According to r²SCAN+rVV10, nitrogen on the oxygen sublattice at the 90-degree head-to-tail (011) domain wall in Pca21-phase HfO2 (a twin that exchanges b and c, by the operation (a,c,b), charge -1, defect at (0.25, 0.75, 0.25) of the non-polar parent's cell, O site 3-fold in one domain and 4-fold in the other, one defect per 74 Å² of wall) (remark: not checked against measurements; the periodic cell distorts the wall's potential step; the wall slides freely from some places; a deeper place may be missing; uncorrected for its images' field, which can attract the wall) has a defect–domain-wall binding energy (positive = attractive) of 0.066 eV.

At the r²SCAN on r²SCAN+rVV10 geometries level, a free-standing (011) slab of monoclinic (P21/c) ZrO2 with 8 cation layers (1×2 cell, bare) (remark: not checked against measurements) shows a surface energy γ (mean of both faces) of 1.6 J/m^2, an energy with respect to the bulk monoclinic (P21/c) phase of 470.1 meV per cation and an abs. face-to-face vacuum-level offset of 0.00 eV.

At the PBEsol level, the band of the bend of OH bonded to three In (the lower in wavenumber of 2 such; 3 modes per cell) on hydroxylated (111) surface of bixbyite In2O3 with a bridging OH density of 3.4 nm⁻² (1.8 nm² cell) (remark: such values missed their lab check in r2SCAN+rVV10) shows an intensity-weighted average harmonic wavenumber of 563 cm-1.

At the PBEsol on HSE06 geometries level, a substitutional Pb impurity at the Si site (PbSi) in alpha-quartz silica (space group P3_221) (charge +1, spin 1/2, about C1 symmetry, nucleus: Si with 4 O at 1.58 to 1.70 Å, 1.7 Å from the atom with the most spin) (remark: HSE06, which gave the structure, may spread the hole too far; the isotropic part lacks core polarization) shows an isotropic ²⁹Si hyperfine parameter A_iso of 23.0 MHz and an A_dip(²⁹Si) (A∥ = A_iso + 2A_dip) of 0.24 MHz.

At the harmonic free energies on RPBE//rev-vdW-DF2 level, H adatom overlayer on Pt(111) (1.29 nm² cell) (remark: rough, and ignores reactions) shows an equilibrium surface coverage at 200 °C under 10 Pa of H2 of 0.0 per nm², an equilibrium surface coverage at 300 °C under 10 Pa of H2 of 0.0 per nm² and an equilibrium surface coverage at 400 °C under 10 Pa of H2 of 0.0 per nm².

According to HSE06 (partly with r²SCAN force constants) + T-matrix and Boltzmann transport, Rh on Si's site in diamond cubic Si (space group Fd-3m) (charge +1, no free-carrier scattering, 1e20 defects/cm³) (remark: the same calculation in r2SCAN missed its lab check on dopants that give free carriers; from a small supercell, whose images affect the defect strongly) has a thermal conductivity (lattice part, 200 K) of 113 W/m-K, a thermal conductivity (lattice part, 400 K) of 63.3 W/m-K and a thermal conductivity (lattice part, 600 K) of 45.2 W/m-K.

According to PBEsol, wz-Al0.67Sc0.33N with a cation-site La concentration of 8.33% ((0001) film at +3% biaxial strain, one quasi-random Al28Sc16La4N48 cell, single domain) (remark: not checked against measurements) has an elastic stiffness C11 of 224 GPa, an elastic stiffness C12 of 123 GPa, an elastic stiffness C13 of 123 GPa, an elastic stiffness C33 of 147 GPa and an elastic stiffness C44 of 94 GPa.

According to HSE06 on r²SCAN geometries, an O atom (of a hydroxyl; neighbours In at 2.13 Å (which has 5 O), In at 2.16 Å (6 O); H at 0.982 Å; 0.98 Å from the defect) at interstitial H (charge -1; as a hydroxyl; nearest metals Zn at 2.3 Å, In at 2.5 Å, In at 2.6 Å, In at 3.0 Å and Ga at 3.5 Å) in low-density a-InGaZnO4 model with ρ = 5.53 g·cm⁻³ (remark: such values missed their lab check; a learned potential made the glass; metals trap two of the electrons, and in HSE06 such forms are almost never as stable as charge +1; includes a lasting rearrangement of the glass) has a ¹⁷O quadrupolar coupling constant C_Q of -5.47 MHz and a η (EFG) of 0.85.

At the RPBE//rev-vdW-DF2 level, the reaction CH3CH2CH* → CH3CH2C* + H* on Sc/Si-terminated ScSi(010) (axes c < a < b) (remark: the program warned about an electronic state) shows a barrier height from the adsorbed reactant to the transition state of 0.92 eV.

At the ωB97M-V/SMD//B3LYP-D4 level, the Y-O bond-breaking reaction in wet etching of Y silicate by aqueous HCl (cluster model Y(OH)2(H2O)-OSi(OH)3) (3 further explicit waters, etchant at 1 mol/L, its parts already together, a path on which the metal first binds the new group) (remark: this method missed its lab check; includes the metal's uptake of water; the metal may hold too few waters; forms with a further bridge, which can be much lower, were left out) shows an electronic energy ΔE of the prereaction complex referenced to the free reactants of -179.4 kJ/mol, a relative electronic energy of TS1 (Y–Cl bond forming, separated reactants = 0) of -170.2 kJ/mol, a relative electronic energy of the intermediate with the bond uncleaved and a new ligand other than water at the metal center (separated reactants = 0) of -179.9 kJ/mol, a ΔE(TS2, Y–O cleavage) relative to separated reactants of -144.2 kJ/mol and an electronic energy of the product complex relative to the isolated reactants of -149.8 kJ/mol.

At the r²SCAN+rVV10 with PBEsol's Born charges and ε∞ level, RP-structured Sr2TiO4 ((001) film at +1% biaxial strain, space group I4/mmm, the ideal Ruddlesden-Popper cell's axes a ≤ b, single domain at 0 K and fixed strain) (remark: this method missed its lab check) shows a large-signal out-of-plane permittivity over ±1 MV/cm of 18.0, an induced polarization along the film normal at E = 1 MV/cm of 1.50 μC/cm² and an ESD (1 MV/cm, field normal to film) of 0.75 J/cm³.

According to optB88-vdW//rev-vdW-DF2, the reaction Ir(EtCp)(cod)* → Ir(EtCp)* + cod* on Ir(111) precovered with 7.4 O per nm² (1.61 nm² cell, cod: 1,5-cyclooctadiene) (remark: the same calculation in rev-vdW-DF2 missed its lab check on clean surfaces' barriers; includes a transfer of charge that depends on the cell, and is probably overstated; DFT didn't follow the whole path) has a barrier height from the adsorbed reactant to the transition state of 1.79 eV.

At the r²SCAN-D4/SMD//B3LYP-D4 level, the aqueous cleavage of the Ge-Si bond of Ge(SiH3)3-SiH3 (a cluster model of SiGe) by OH⁻ (3 further explicit waters, etchant at 1 mol/L, direct path with no adduct) (remark: this method missed its lab check; the change with temperature is unreliable; ωB97M-V's barriers for Ge and SiGe are far above those from measured etch rates) shows a log10 of the reaction rate per bond in 1/s from the Eyring equation at 80 °C with 1 M etchant of -6.8.

According to r²SCAN+rVV10, the reaction [C4H9O3P]H* + MoO2Cl2 → [C4H9O3P]MoO2Cl* + HCl at a full inhibitor layer of butylphosphonic acid (bound by BuPO3H2 + OH* → PC4H10O3* + H2O; 3.3 per nm²) on a-HfO2 slab with 6.7 surface OH per nm² (1.19 nm² cell) (remark: not checked against measurements; an unconfirmed saddle; one patch of a glass that a learned potential made) has a ΔETS (vs. separated reactants) of -0.02 eV and an activation energy from the adsorbed state of 0.75 eV.

At the one-shot HSE06 on r²SCAN+rVV10 orbitals and geometries level, a (001)-oriented freestanding β-Ga2O3 (C2/m) film 6 cation layers thick (indexed on a 12.2 × 3.0 × 5.8 Å cell, 2×1 cell, with 1 H2O taken up on each face per 37 Å² cell) (remark: not checked against measurements; sensitive to the arrangement of H) shows a ΔIP vs. bare film (bulk VBM reference, mean of both surfaces) of -2.55 eV.

According to r2SCAN, an O atom (bonded to 2 In and 2 Zn; 3.23 Å from the defect) at an O vacancy (charge 0; the missing O was bonded to 4 In; nearest metals In at 1.7 Å, In at 1.8 Å, In at 2.5 Å, Zn at 2.9 Å and In at 2.9 Å) in non-crystalline In-Zn oxide of metal composition In:Zn = 1:2 (remark: such values missed their lab check; a learned potential made the glass; includes a lasting rearrangement of the glass) has a ¹⁷O quadrupolar coupling constant C_Q of 2.11 MHz and a η (EFG) of 0.50.

At the scalar-relativistic r²SCAN level, the Cu + Br system (two neutral atoms in free space) (lowest electronic state found, relative to the separate atoms) (remark: not checked against measurements) shows an energy relative to the separated atoms at R = 2 Å of -3.334 eV.

According to transition-state theory on r²SCAN+rVV10, (cyclopentadienyl)tris(dimethylamido)hafnium adsorbed on a full inhibitor layer of 1-hexyne (bound by BuCCH → C6H9* + ½ H2; 6.1 per nm²) on pristine Cu(111) (1.48 nm² cell, gas at 10 Pa) (remark: not checked against measurements; with estimated vibrations) has a base-10 logarithm of the equilibrium fractional coverage of the intact adsorbate at 250 °C, without reactions of -11.5.

According to r2SCAN, TiSi2 (titanium disilicide) (space group Fddd) (C54 structure, axes b < a < c, in shear on (001) along [010], other stresses relaxed) has a minimum eigenvalue of the acoustic tensor at 14% shear strain of 72.5 GPa and a minimum eigenvalue of the acoustic tensor at 21% shear strain of 43.1 GPa.

At the transition-state theory on optB88-vdW//r²SCAN+rVV10 level, tricarbonyl(trimethylenemethane)ruthenium adsorbed on a full inhibitor layer of hexafluoroacetylacetone (enol) (bound by Hhfac + NH2* → C5HO2F6* + NH3; 1.7 per nm²), less one molecule per cell, on amorphous Si3N4 with 4.3 NH2 and 4.3 NH per nm² (1.16 nm² cell) (remark: not checked against measurements; one patch of a glass that a learned potential made; the slab has a lower form; with estimated vibrations) shows an Ea(molecular desorption, 250 °C) in the Arrhenius rate law of 0.83 eV, a log10 k_des (k_des in s⁻¹) for desorption of the intact molecule at 150 °C of 7.7, a log10 k_des (k_des in s⁻¹) for desorption of the intact molecule at 250 °C of 9.6 and a log10 k_des (k_des in s⁻¹) for desorption of the intact molecule at 350 °C of 10.8.

According to RPBE on r²SCAN+rVV10 geometries, Mn/h-BN (one Mn atom, pristine unsupported monolayer) (remark: not checked against measurements; assumes that the spin changes freely) has a through-sheet diffusion barrier from where the atom lands of 5.92 eV.

At the rev-vdW-DF2 level, CH2CH(a) → CH2(a) + CH(a) at the Al-terminated Al3Ti(110) surface shows a r‡(C–C), breaking bond of 2.15 angstrom, a modulus of the imaginary harmonic frequency of the transition structure on a rigid slab of 375 cm-1, a Bader charge on the adsorbate in the transition state (net) of -2.73 e and a ZPVE correction to the forward barrier height of -0.10 eV.

At the r²SCAN + defect scattering theory level, N in an interstitial position (N_i) in Ru2Si (space group Pnma) (remark: not checked against measurements) shows an isotropic average of the dilute-limit defect resistivity per at.% of 29.9 μΩ cm per at.%, a dilute-limit defect resistivity per at.% for current along a of 41.2 μΩ cm per at.%, a residual resistivity increase per at.% of defects along [010], dilute limit of 15.6 μΩ cm per at.% and a residual resistivity increase per at.% of defects along [001], dilute limit of 32.8 μΩ cm per at.%.

At the rev-vdW-DF2 level, SiBrI2 adsorbed on Si-terminated tetragonal WSi2(112) shows a q_Bader(ads) of -0.37 e, a work function change upon adsorption at one adsorbate per 1.24 nm² of -0.14 eV and a largest harmonic frequency of the adsorbed species of 390 cm-1.